DFT results

## glassy aluminum germanium boron oxide (Ge/(Al+Ge+B) = 0.13, B/(Al+Ge+B) = 0.1)
r2SCAN+rVV10 results
remark: a learned potential made the glass
Cahill-Pohl minimum thermal conductivity at 300 K: 1.4 W/(m·K)
Cahill-Pohl minimum thermal conductivity at high temperature: 1.8 W/(m·K)
longitudinal sound velocity v_l: 7.38 km/s
shear sound velocity: 4.08 km/s

## glassy SiBZnOx (Si:B:Zn = 63:25:12)
r2SCAN+rVV10 results
remark: a learned potential made the glass; the cells have voids
Cahill-Pohl minimum thermal conductivity at 300 K: 0.94 W/(m·K)
Cahill-Pohl minimum thermal conductivity at high temperature: 1.0 W/(m·K)
longitudinal sound velocity v_l: 4.96 km/s
shear sound velocity: 2.98 km/s

## amorphous C79H21 at 2.171 g/cm³
r2SCAN+rVV10 results
remark: a learned potential made the glass
Cahill-Pohl minimum thermal conductivity at 300 K: 1.9 W/(m·K)
Cahill-Pohl minimum thermal conductivity at high temperature: 3.7 W/(m·K)
longitudinal sound velocity v_l: 11.6 km/s
shear sound velocity: 6.78 km/s

## amorphous Zn55In24Ga21 oxide
r2SCAN+rVV10 results
remark: a learned potential made the glass
Cahill-Pohl minimum thermal conductivity at 300 K: 0.92 W/(m·K)
Cahill-Pohl minimum thermal conductivity at high temperature: 1.0 W/(m·K)
longitudinal sound velocity v_l: 4.92 km/s
shear sound velocity: 2.51 km/s

## glassy LaAlZrHfOx (La:Al:Zr:Hf = 70:15:10:5)
r2SCAN+rVV10 results
remark: a learned potential made the glass
Cahill-Pohl minimum thermal conductivity at 300 K: 0.77 W/(m·K)
Cahill-Pohl minimum thermal conductivity at high temperature: 0.84 W/(m·K)
longitudinal sound velocity v_l: 4.61 km/s
shear sound velocity: 2.36 km/s

## amorphous In61Si21Ga11W7 oxide
r2SCAN+rVV10 results
remark: a learned potential made the glass
Cahill-Pohl minimum thermal conductivity at 300 K: 0.92 W/(m·K)
Cahill-Pohl minimum thermal conductivity at high temperature: 1.0 W/(m·K)
longitudinal sound velocity v_l: 5.00 km/s
shear sound velocity: 2.54 km/s

## glassy hafnium silicon zirconium oxide (Hf0.67Si0.27Zr0.06O2)
r2SCAN+rVV10 results
remark: a learned potential made the glass
Cahill-Pohl minimum thermal conductivity at 300 K: 0.86 W/(m·K)
Cahill-Pohl minimum thermal conductivity at high temperature: 0.94 W/(m·K)
longitudinal sound velocity v_l: 4.46 km/s
shear sound velocity: 2.41 km/s

## glassy aluminum yttrium scandium lanthanum oxide (Al0.5Y0.28Sc0.13La0.09O1.5)
r2SCAN+rVV10 results
remark: a learned potential made the glass
Cahill-Pohl minimum thermal conductivity at 300 K: 1.1 W/(m·K)
Cahill-Pohl minimum thermal conductivity at high temperature: 1.3 W/(m·K)
longitudinal sound velocity v_l: 6.22 km/s
shear sound velocity: 3.30 km/s

## glassy Sn–Sb–Te (12 at.% Sn, 52 at.% Sb and 36 at.% Te)
r2SCAN+rVV10 results
remark: a learned potential made the glass; its conductivities tend to be high
Cahill-Pohl minimum thermal conductivity at 300 K: 0.27 W/(m·K)
Cahill-Pohl minimum thermal conductivity at high temperature: 0.28 W/(m·K)
longitudinal sound velocity v_l: 2.49 km/s
shear sound velocity: 1.36 km/s

## glassy Sn-Ga-In-O (cation ratio Sn:Ga:In = 34:33:33)
r2SCAN+rVV10 results
remark: a learned potential made the glass
Cahill-Pohl minimum thermal conductivity at 300 K: 0.97 W/(m·K)
Cahill-Pohl minimum thermal conductivity at high temperature: 1.1 W/(m·K)
longitudinal sound velocity v_l: 5.21 km/s
shear sound velocity: 2.69 km/s

## glassy ZrHfLuTiOx (Zr:Hf:Lu:Ti = 51:29:12:8)
r2SCAN+rVV10 results
remark: a learned potential made the glass
Cahill-Pohl minimum thermal conductivity at 300 K: 1.0 W/(m·K)
Cahill-Pohl minimum thermal conductivity at high temperature: 1.1 W/(m·K)
longitudinal sound velocity v_l: 5.35 km/s
shear sound velocity: 2.80 km/s

## glassy HfTaLaOx (Hf:Ta:La = 40:35:25)
r2SCAN+rVV10 results
remark: a learned potential made the glass
Cahill-Pohl minimum thermal conductivity at 300 K: 0.80 W/(m·K)
Cahill-Pohl minimum thermal conductivity at high temperature: 0.87 W/(m·K)
longitudinal sound velocity v_l: 4.36 km/s
shear sound velocity: 2.24 km/s

## glassy SiNaZrOx (Si:Na:Zr = 54:30:16)
r2SCAN+rVV10 results
remark: a learned potential made the glass
Cahill-Pohl minimum thermal conductivity at 300 K: 0.92 W/(m·K)
Cahill-Pohl minimum thermal conductivity at high temperature: 1.0 W/(m·K)
longitudinal sound velocity v_l: 4.99 km/s
shear sound velocity: 2.88 km/s

## glassy In-doped SnO2 (21 cation % In)
r2SCAN+rVV10 results
remark: a learned potential made the glass
Cahill-Pohl minimum thermal conductivity at 300 K: 0.97 W/(m·K)
Cahill-Pohl minimum thermal conductivity at high temperature: 1.1 W/(m·K)
longitudinal sound velocity v_l: 5.27 km/s
shear sound velocity: 2.70 km/s

## amorphous Si78P12La10 oxide
r2SCAN+rVV10 results
remark: a learned potential made the glass
Cahill-Pohl minimum thermal conductivity at 300 K: 0.93 W/(m·K)
Cahill-Pohl minimum thermal conductivity at high temperature: 1.0 W/(m·K)
longitudinal sound velocity v_l: 5.14 km/s
shear sound velocity: 3.08 km/s

## glassy As–Te–Se (49 at.% As, 40 at.% Te and 11 at.% Se)
r2SCAN+rVV10 results
remark: a learned potential made the glass; its conductivities tend to be high
Cahill-Pohl minimum thermal conductivity at 300 K: 0.27 W/(m·K)
Cahill-Pohl minimum thermal conductivity at high temperature: 0.27 W/(m·K)
longitudinal sound velocity v_l: 2.32 km/s
shear sound velocity: 1.26 km/s

## glassy germanium silicon titanium oxide (Ge0.54Si0.26Ti0.2O2)
r2SCAN+rVV10 results
remark: a learned potential made the glass
Cahill-Pohl minimum thermal conductivity at 300 K: 0.81 W/(m·K)
Cahill-Pohl minimum thermal conductivity at high temperature: 0.88 W/(m·K)
longitudinal sound velocity v_l: 4.44 km/s
shear sound velocity: 2.57 km/s

## glassy TaLuSiOx (Ta:Lu:Si = 59:22:19)
r2SCAN+rVV10 results
remark: a learned potential made the glass
Cahill-Pohl minimum thermal conductivity at 300 K: 0.76 W/(m·K)
Cahill-Pohl minimum thermal conductivity at high temperature: 0.82 W/(m·K)
longitudinal sound velocity v_l: 4.06 km/s
shear sound velocity: 2.21 km/s

## glassy Si-Y-O-N (cation ratio Si:Y = 61:39, N/(N+O) = 0.14)
r2SCAN+rVV10 results
remark: a learned potential made the glass
Cahill-Pohl minimum thermal conductivity at 300 K: 1.1 W/(m·K)
Cahill-Pohl minimum thermal conductivity at high temperature: 1.3 W/(m·K)
longitudinal sound velocity v_l: 6.00 km/s
shear sound velocity: 3.23 km/s

## glassy HfAlOx (Hf:Al = 56:44)
r2SCAN+rVV10 results
remark: a learned potential made the glass
Cahill-Pohl minimum thermal conductivity at 300 K: 1.1 W/(m·K)
Cahill-Pohl minimum thermal conductivity at high temperature: 1.2 W/(m·K)
longitudinal sound velocity v_l: 5.51 km/s
shear sound velocity: 2.86 km/s

## glassy Ge–Se–S (5 at.% Ge, 63 at.% Se and 32 at.% S)
r2SCAN+rVV10 results
remark: a learned potential made the glass; its conductivities tend to be high
Cahill-Pohl minimum thermal conductivity at 300 K: 0.25 W/(m·K)
Cahill-Pohl minimum thermal conductivity at high temperature: 0.25 W/(m·K)
longitudinal sound velocity v_l: 2.08 km/s
shear sound velocity: 1.12 km/s

## amorphous In46Ge22Sn19Zn13 oxide
r2SCAN+rVV10 results
remark: a learned potential made the glass
Cahill-Pohl minimum thermal conductivity at 300 K: 0.92 W/(m·K)
Cahill-Pohl minimum thermal conductivity at high temperature: 1.0 W/(m·K)
longitudinal sound velocity v_l: 4.94 km/s
shear sound velocity: 2.51 km/s

## glassy ZrTiNbOx (Zr:Ti:Nb = 43:38:19)
r2SCAN+rVV10 results
remark: a learned potential made the glass
Cahill-Pohl minimum thermal conductivity at 300 K: 1.1 W/(m·K)
Cahill-Pohl minimum thermal conductivity at high temperature: 1.3 W/(m·K)
longitudinal sound velocity v_l: 5.86 km/s
shear sound velocity: 3.11 km/s

## amorphous Ge16Sb16Se68
r2SCAN+rVV10 results
remark: a learned potential made the glass; its conductivities tend to be high
Cahill-Pohl minimum thermal conductivity at 300 K: 0.25 W/(m·K)
Cahill-Pohl minimum thermal conductivity at high temperature: 0.25 W/(m·K)
longitudinal sound velocity v_l: 2.13 km/s
shear sound velocity: 1.16 km/s

## glassy BAlSiOx (B:Al:Si = 51:29:20)
r2SCAN+rVV10 results
remark: a learned potential made the glass
Cahill-Pohl minimum thermal conductivity at 300 K: 1.1 W/(m·K)
Cahill-Pohl minimum thermal conductivity at high temperature: 1.2 W/(m·K)
longitudinal sound velocity v_l: 5.46 km/s
shear sound velocity: 3.18 km/s

## glassy silicon zirconium titanium oxide (Si0.55Zr0.25Ti0.2O2)
r2SCAN+rVV10 results
remark: a learned potential made the glass
Cahill-Pohl minimum thermal conductivity at 300 K: 1.0 W/(m·K)
Cahill-Pohl minimum thermal conductivity at high temperature: 1.2 W/(m·K)
longitudinal sound velocity v_l: 5.66 km/s
shear sound velocity: 3.28 km/s

## glassy SiYCaOx (Si:Y:Ca = 55:36:9)
r2SCAN+rVV10 results
remark: a learned potential made the glass
Cahill-Pohl minimum thermal conductivity at 300 K: 0.98 W/(m·K)
Cahill-Pohl minimum thermal conductivity at high temperature: 1.1 W/(m·K)
longitudinal sound velocity v_l: 5.50 km/s
shear sound velocity: 2.94 km/s

## glassy indium tin hafnium oxide (Sn/(In+Sn+Hf) = 0.17, Hf/(In+Sn+Hf) = 0.07)
r2SCAN+rVV10 results
remark: a learned potential made the glass
Cahill-Pohl minimum thermal conductivity at 300 K: 0.87 W/(m·K)
Cahill-Pohl minimum thermal conductivity at high temperature: 0.96 W/(m·K)
longitudinal sound velocity v_l: 4.84 km/s
shear sound velocity: 2.40 km/s

## glassy Al-Si-O-N (cation ratio Al:Si = 50:50, N/(N+O) = 0.19)
r2SCAN+rVV10 results
remark: a learned potential made the glass
Cahill-Pohl minimum thermal conductivity at 300 K: 1.3 W/(m·K)
Cahill-Pohl minimum thermal conductivity at high temperature: 1.7 W/(m·K)
longitudinal sound velocity v_l: 7.43 km/s
shear sound velocity: 4.24 km/s

## glassy Ge–Te–S (18 at.% Ge, 52 at.% Te and 30 at.% S)
r2SCAN+rVV10 results
remark: a learned potential made the glass; the alloy has partly unmixed; its conductivities tend to be high
Cahill-Pohl minimum thermal conductivity at 300 K: 0.26 W/(m·K)
Cahill-Pohl minimum thermal conductivity at high temperature: 0.27 W/(m·K)
longitudinal sound velocity v_l: 2.31 km/s
shear sound velocity: 1.29 km/s

## amorphous Zr60Nb40 oxide
r2SCAN+rVV10 results
remark: a learned potential made the glass
Cahill-Pohl minimum thermal conductivity at 300 K: 0.99 W/(m·K)
Cahill-Pohl minimum thermal conductivity at high temperature: 1.1 W/(m·K)
longitudinal sound velocity v_l: 5.37 km/s
shear sound velocity: 2.84 km/s

## glassy SiAlPYOx (Si:Al:P:Y = 66:12:12:10)
r2SCAN+rVV10 results
remark: a learned potential made the glass
Cahill-Pohl minimum thermal conductivity at 300 K: 1.0 W/(m·K)
Cahill-Pohl minimum thermal conductivity at high temperature: 1.2 W/(m·K)
longitudinal sound velocity v_l: 5.89 km/s
shear sound velocity: 3.42 km/s